DFT-r2SCAN run on InGaZnO4 with an amorphous structure, O atom (bonded to 2 Ga and 1 Zn; to 3 Ga without the defect; 1.62 Å from the defect) at an O vacancy (charge 0; the missing O was bonded to 2 Ga and 1 Zn; nearest metals Ga at 1.1 Å, Zn at 2.1 Å, Ga at 2.8 Å, Ga at 3.0 Å and Ga at 3.2 Å) (remark: not checked against measurements; a learned potential made the glass; with the core hole its sign may differ) finished: initial-state oxygen 1s core-electron binding energy minus its mean value in the film without defects = -0.03 eV, change in the atom's initial-state O 1s binding energy on introducing the defect = -0.52 eV